DFT results

Q: What does transition-state theory with Eckart tunneling on ωB97M-V//ωB97X-D3(BJ) give for gas-phase protolytic ligand exchange between MoF₆ and (CH₃)₂NNH₂ forming Mo(CH₃N(CH₃)NH)F₅ and HF (remark: this method missed its lab check on rates)?
A: The log₁₀[k_∞(100 °C)/(cm³ molec⁻¹ s⁻¹)] is -20.0, the log₁₀[k_∞(200 °C)/(cm³ molec⁻¹ s⁻¹)] is -19.1, the log₁₀[k_∞(300 °C)/(cm³ molec⁻¹ s⁻¹)] is -18.4 and the log₁₀[k_∞(400 °C)/(cm³ molec⁻¹ s⁻¹)] is -17.9.

Task: estimate the transition-state theory with Eckart tunneling on r2SCAN-D4//ωB97X-D3(BJ) result for the oxidative addition Pt(CH₃)₂(CO)₂(g) + H₂(g) → PtH₂(CH₃)₂(CO)₂(g) (remark: the same calculation in ωB97M-V missed its lab check on rates; may be far slower at low pressure).
Answer: log₁₀[k_∞(100 °C)/(cm³ molec⁻¹ s⁻¹)] -27.6, log₁₀[k_∞(200 °C)/(cm³ molec⁻¹ s⁻¹)] -24.4, log₁₀[k_∞(300 °C)/(cm³ molec⁻¹ s⁻¹)] -22.2 and log₁₀[k_∞(400 °C)/(cm³ molec⁻¹ s⁻¹)] -20.7

Task: estimate the transition-state theory with Eckart tunneling on PBE0-D3(BJ)//ωB97X-D3(BJ) result for the gas-phase ligand exchange Si(CH3)3(N(CH3)2) + Zn(C2H5)2 → Si(CH2CH3)(CH3)3 + Zn(N(CH3)2)(C2H5) (remark: not checked against measurements).
Answer: log₁₀[k_∞(100 °C)/(cm³ molec⁻¹ s⁻¹)] -35.4, log₁₀[k_∞(200 °C)/(cm³ molec⁻¹ s⁻¹)] -31.6, log₁₀[k_∞(300 °C)/(cm³ molec⁻¹ s⁻¹)] -29.1 and log₁₀[k_∞(400 °C)/(cm³ molec⁻¹ s⁻¹)] -27.3

Q: What does transition-state theory with Eckart tunneling on ωB97M-V//ωB97X-D3(BJ) give for the gas-phase oxidative addition Ru(CH2CHCH2)2 + SiH2Cl2 → RuH(CH2CHCH2)2(SiHCl2) (remark: this method missed its lab check on rates; in ωB97M-V at 300 °C it's limited by collisions, so only an upper bound; overstated, as the saddle lies below the reactants; may be far slower at low pressure)?
A: The log₁₀[k_∞(100 °C)/(cm³ molec⁻¹ s⁻¹)] is -9.6, the log₁₀[k_∞(200 °C)/(cm³ molec⁻¹ s⁻¹)] is -9.5, the log₁₀[k_∞(300 °C)/(cm³ molec⁻¹ s⁻¹)] is -9.5 and the log₁₀[k_∞(400 °C)/(cm³ molec⁻¹ s⁻¹)] is -9.4.

Q: What does transition-state theory with Eckart tunneling on r2SCAN-D4//ωB97X-D3(BJ) give for the gas-phase abstraction Nb((CH3)3CN)(N(CH3)2)3 + H → Nb(CH3C(CH2)(CH3)N)(N(CH3)2)3 + H2 (remark: not checked against measurements)?
A: The log₁₀[k_∞(100 °C)/(cm³ molec⁻¹ s⁻¹)] is -11.5, the log₁₀[k_∞(200 °C)/(cm³ molec⁻¹ s⁻¹)] is -11.3, the log₁₀[k_∞(300 °C)/(cm³ molec⁻¹ s⁻¹)] is -11.1 and the log₁₀[k_∞(400 °C)/(cm³ molec⁻¹ s⁻¹)] is -10.9.

Task: estimate the transition-state theory with Eckart tunneling on CCSD(T)//ωB97X-D3(BJ) result for the gas-phase ligand exchange SiCl4 + SiH2Cl2 → SiHCl3 + SiHCl3 (remark: not checked against measurements).
Answer: log₁₀[k_∞(100 °C)/(cm³ molec⁻¹ s⁻¹)] -42.0, log₁₀[k_∞(200 °C)/(cm³ molec⁻¹ s⁻¹)] -36.2, log₁₀[k_∞(300 °C)/(cm³ molec⁻¹ s⁻¹)] -32.5 and log₁₀[k_∞(400 °C)/(cm³ molec⁻¹ s⁻¹)] -29.8

Q: What does transition-state theory with Eckart tunneling on r2SCAN-D4//ωB97X-D3(BJ) give for the protolytic elimination of CH₃CHCH₂ from Ir(CH₂CHCH₂)(CO)₃ + CH₃OH to form Ir(CH₃O)(CO)₃ in the gas phase (remark: the same calculation in ωB97M-V missed its lab check on rates)?
A: The log₁₀[k_∞(100 °C)/(cm³ molec⁻¹ s⁻¹)] is -21.3, the log₁₀[k_∞(200 °C)/(cm³ molec⁻¹ s⁻¹)] is -19.9, the log₁₀[k_∞(300 °C)/(cm³ molec⁻¹ s⁻¹)] is -19.0 and the log₁₀[k_∞(400 °C)/(cm³ molec⁻¹ s⁻¹)] is -18.3.

Q: What does transition-state theory with Eckart tunneling on r2SCAN-D4//ωB97X-D3(BJ) give for the gas-phase oxidative addition Rh(acac)(CO) + H2O → RhH(acac)(OH)(CO) (acac: acetylacetonate) (remark: the same calculation in ωB97M-V missed its lab check on rates; may be far slower at low pressure)?
A: The log₁₀[k_∞(100 °C)/(cm³ molec⁻¹ s⁻¹)] is -11.4, the log₁₀[k_∞(200 °C)/(cm³ molec⁻¹ s⁻¹)] is -11.9, the log₁₀[k_∞(300 °C)/(cm³ molec⁻¹ s⁻¹)] is -12.2 and the log₁₀[k_∞(400 °C)/(cm³ molec⁻¹ s⁻¹)] is -12.3.

Task: estimate the transition-state theory with Eckart tunneling on ωB97M-V//ωB97X-D3(BJ) result for the gas-phase reaction Al(CH3)3 + Si(OOH)(OSiH3)3 → Al(OOSi(OSiH3)3)(CH3)2 + CH4 (second reactant: a molecular model of a hydroperoxide; surface modeled: silica) (remark: not checked against measurements; another of the model's groups binds in the highest saddle, which may lie too low; overstated, as the saddle lies below the reactants).
Answer: log₁₀[k_∞(100 °C)/(cm³ molec⁻¹ s⁻¹)] -11.4, log₁₀[k_∞(200 °C)/(cm³ molec⁻¹ s⁻¹)] -12.5, log₁₀[k_∞(300 °C)/(cm³ molec⁻¹ s⁻¹)] -13.2 and log₁₀[k_∞(400 °C)/(cm³ molec⁻¹ s⁻¹)] -13.6

Q: What does transition-state theory with Eckart tunneling on PBE0-D3(BJ)//ωB97X-D3(BJ) give for the protolytic elimination of HN(CH₃)₂ from SiH₃N(CH₃)₂ + CH₃OH to form SiH₃OCH₃ in the gas phase (remark: the same calculation in ωB97M-V missed its lab check on rates)?
A: The log₁₀[k_∞(100 °C)/(cm³ molec⁻¹ s⁻¹)] is -21.1, the log₁₀[k_∞(200 °C)/(cm³ molec⁻¹ s⁻¹)] is -19.8, the log₁₀[k_∞(300 °C)/(cm³ molec⁻¹ s⁻¹)] is -18.9 and the log₁₀[k_∞(400 °C)/(cm³ molec⁻¹ s⁻¹)] is -18.3.

Task: estimate the transition-state theory with Eckart tunneling on PW6B95-D3(BJ)//ωB97X-D3(BJ) result for gas-phase abstraction from AlH(CH₃)₂ by atomic chlorine to form AlH(CH₂)(CH₃) and HCl (remark: in ωB97M-V at 300 °C it's limited by collisions, so only an upper bound; overstated, as the saddle lies below the reactants; the pair may be trapped as a complex).
Answer: log₁₀[k_∞(100 °C)/(cm³ molec⁻¹ s⁻¹)] -9.3, log₁₀[k_∞(200 °C)/(cm³ molec⁻¹ s⁻¹)] -9.3, log₁₀[k_∞(300 °C)/(cm³ molec⁻¹ s⁻¹)] -9.3 and log₁₀[k_∞(400 °C)/(cm³ molec⁻¹ s⁻¹)] -9.3

Task: estimate the transition-state theory with Eckart tunneling on r2SCAN-D4//ωB97X-D3(BJ) result for the gas-phase reaction HfCpCl3 + HOSiH2OSiH2OH → Hf(OSiH2OSiH2OH)CpCl2 + HCl (path: proton relay through the neighboring OH; second reactant: a molecular model of a pair of neighbouring silanols; surface modeled: silica) (remark: not checked against measurements; the direct proton transfer may be lower).
Answer: log₁₀[k_∞(100 °C)/(cm³ molec⁻¹ s⁻¹)] -16.7, log₁₀[k_∞(200 °C)/(cm³ molec⁻¹ s⁻¹)] -16.9, log₁₀[k_∞(300 °C)/(cm³ molec⁻¹ s⁻¹)] -17.1 and log₁₀[k_∞(400 °C)/(cm³ molec⁻¹ s⁻¹)] -17.1

Task: estimate the transition-state theory with Eckart tunneling on r2SCAN-D4//ωB97X-D3(BJ) (ωB97X-V for some structures) result for the gas-phase abstraction Ni(tmeda)Cl2 + SiH3 → Ni(tmeda)Cl + SiH3Cl (tmeda: tetramethylethylenediamine) (remark: not checked against measurements; in ωB97M-V at 300 °C it's limited by collisions, so only an upper bound; overstated, as the saddle lies below the reactants).
Answer: log₁₀[k_∞(100 °C)/(cm³ molec⁻¹ s⁻¹)] -9.4, log₁₀[k_∞(200 °C)/(cm³ molec⁻¹ s⁻¹)] -9.3, log₁₀[k_∞(300 °C)/(cm³ molec⁻¹ s⁻¹)] -9.3 and log₁₀[k_∞(400 °C)/(cm³ molec⁻¹ s⁻¹)] -9.3

Q: What does transition-state theory with Eckart tunneling on PBE0-D3(BJ)//ωB97X-D3(BJ) give for the gas-phase ligand exchange TiI4 + SiCl4 → TiClI3 + SiCl3I (remark: not checked against measurements)?
A: The log₁₀[k_∞(100 °C)/(cm³ molec⁻¹ s⁻¹)] is -30.3, the log₁₀[k_∞(200 °C)/(cm³ molec⁻¹ s⁻¹)] is -27.0, the log₁₀[k_∞(300 °C)/(cm³ molec⁻¹ s⁻¹)] is -24.8 and the log₁₀[k_∞(400 °C)/(cm³ molec⁻¹ s⁻¹)] is -23.2.

Task: estimate the transition-state theory with Eckart tunneling on PBE0-D3(BJ)//ωB97X-D3(BJ) result for the protolytic elimination of HCl from HfCl₄ + CH₃OH to form Hf(CH₃O)Cl₃ in the gas phase (remark: the same calculation in ωB97M-V missed its lab check on rates).
Answer: log₁₀[k_∞(100 °C)/(cm³ molec⁻¹ s⁻¹)] -13.7, log₁₀[k_∞(200 °C)/(cm³ molec⁻¹ s⁻¹)] -13.7, log₁₀[k_∞(300 °C)/(cm³ molec⁻¹ s⁻¹)] -13.7 and log₁₀[k_∞(400 °C)/(cm³ molec⁻¹ s⁻¹)] -13.6

Q: What does transition-state theory with Eckart tunneling on PBE0-D3(BJ)//ωB97X-D3(BJ) give for the gas-phase reaction MoH2Cp2 + HOSiH2OSiH2OH → MoH(OSiH2OSiH2OH)Cp2 + H2 (second reactant: a molecular model of a pair of neighbouring silanols; surface modeled: silica) (remark: not checked against measurements; a proton relay through the neighboring OH wasn't searched, and can be far lower)?
A: The log₁₀[k_∞(100 °C)/(cm³ molec⁻¹ s⁻¹)] is -36.8, the log₁₀[k_∞(200 °C)/(cm³ molec⁻¹ s⁻¹)] is -32.4, the log₁₀[k_∞(300 °C)/(cm³ molec⁻¹ s⁻¹)] is -29.5 and the log₁₀[k_∞(400 °C)/(cm³ molec⁻¹ s⁻¹)] is -27.4.